As measured, Cu2HgSnTe4 (tetragonal, I-42m) has a density of 6.7539 g/cm³ (calculated from lattice parameters, X-ray diffraction).
Task: estimate the r2SCAN+rVV10 result for Cu2HgSnTe4 (space group I-4).
Answer: density 6.69 g/cc, energy above the convex hull of competing phases 5 meV atom⁻¹, atomisation energy per atom 2.97 eV per atom and N(E_F) 0.04 per eV per atom

Q: What does r2SCAN+rVV10 give for Sc3Al3C2O5 (space group P6_3/mmc)?
A: The shear modulus G is 124 GPa and the modulus of elasticity is 309 GPa.

Task: estimate the r2SCAN+rVV10 result for SrNd2Te4(1 1 1) surface (space group P2/m).
Answer: E_surf 0.43 J/m2

Task: estimate the GGA-PBEsol result for La4In3 (space group R-3).
Answer: shear modulus G 18 GPa and modulus of elasticity 48 GPa

Task: estimate the r2SCAN+U result for CrGeMoO6 (space group P42nm) (temperature: 300).
Answer: four-phonon scattering fraction for heat-carrying modes at 300 K from the Boltzmann transport equation with r2SCAN+U 2.5 %, thermal-conductivity-weighted median phonon mean free path Λ_50 at 300 K (Boltzmann transport, r2SCAN with Hubbard U) 112.8 nm and enhancement of lattice thermal conductivity by isotopic purification at 300 K (r2SCAN+U) 3.2 %

Q: What does r2SCAN+U give for 2H delafossite CuCoO2 (temperature: 300)?
A: The lattice thermal conductivity along the most conductive direction at 300 K (BTE, r2SCAN+U) is 122.83 W m⁻¹ K⁻¹, the r2SCAN+U BTE mean phonon thermal conductivity at 300 K neglecting phonon-isotope scattering is 124.25 W m⁻¹ K⁻¹, the four-phonon scattering fraction for heat-carrying modes at 300 K from the Boltzmann transport equation with r2SCAN+U is 9.7 %, the thermal-conductivity-weighted median phonon mean free path Λ_50 at 300 K (Boltzmann transport, r2SCAN with Hubbard U) is 137.8 nm, the a-axis lattice thermal conductivity κ_lat at 300 K (r2SCAN+U, phonon BTE) is 120.84 W m⁻¹ K⁻¹ and the r2SCAN+U phonon thermal conductivity in the b direction at 300 K from the Boltzmann transport equation is 120.84 W m⁻¹ K⁻¹.

Task: estimate the the Boltzmann equation for a metal (r2SCAN, scaled by Ziman's formula, with PBEsol's spin-orbit correction) result for OsO3 (space group Pm-3m) (spin-orbit: if heavy).
Answer: ρ_ph(77 K) from Ziman's formula (r2SCAN, with any SOC correction) 0.43 micro-ohm cm

In experiments on LiFe5O8 (P4332), the saturation moment per atom is 0.34 μB (absolute saturation, 0 K).
Q: What does r²SCAN give for LiFe5O8 (space group P4_332)?
A: The total magnetic moment per atom is 0.36 Bohr magnetons per atom.